Compound  Symmetry  Functional  Mixing enthalpy with respect to I4/mmm Ir8Pt and I4/mmm Ir8Ni [meV/atom]
monoclinic Ir16NiPt  #12  GFN1-xTB (tight binding)  -1.920